{"compound": "WSi2N4 on TiNBr", "method": "r2SCAN+rVV10", "remark": "unreliable, as it has next to no gap", "interlayer binding energy [meV Å⁻²]": 15.96, "interlayer distance [Å]": 3.324, "interfacial dipole [eV]": -0.515}
{"compound": "Pm-3m ScPt3(100) on I4/mcm CsN3(110)", "method": "r2SCAN+rVV10 with HSE06 band edges", "remark": "this method failed a lab check: a barrier's change between two metals on one substrate", "electron Schottky barrier [eV]": 4.14, "hole Schottky barrier [eV]": 1.26}
{"compound": "Si channel with a Zr₀.₆Mg₀.₄O₁.₆ dielectric", "method": "r²SCAN", "remark": "a learned potential made the glass; this method failed its lab check", "dielectric layer mass density [g/cc]": 4.557, "high-frequency dielectric constant of the insulator": 3.911}
{"compound": "monoclinic MoO₂ (101̄)/SnSe (010) (Cmcm)", "method": "r2SCAN+rVV10", "remark": "this method failed a lab check: work of separation", "W_sep [J/m²]": 0.28}
{"compound": "MoAl₅ in contact with CdTe (001)", "method": "r2SCAN with HSE06 band edges", "remark": "this method failed its lab check", "electron Schottky barrier [eV]": 0.12, "hole Schottky barrier [eV]": 1.12}
{"compound": "HfPt3 on GaP(001)", "method": "r2SCAN with HSE06 band edges", "remark": "this method failed its lab check", "electron Schottky barrier [eV]": 1.26, "hole Schottky barrier [eV]": 0.98}
{"compound": "orthorhombic Cu₃Ge (100)/rhombohedral InSe (0001) stack", "method": "r2SCAN+rVV10 with HSE06 band edges", "remark": "this method failed a lab check: a barrier's change between two metals on one substrate", "electron Schottky barrier [eV]": -0.05, "hole Schottky barrier [eV]": 1.18}
{"compound": "Fm-3m Au(111) on P63/mmc Li3As(0001)", "method": "r2SCAN+rVV10 with HSE06 band edges", "remark": "this method failed a lab check: a barrier's change between two metals on one substrate", "electron Schottky barrier [eV]": 0.43, "hole Schottky barrier [eV]": 0.65}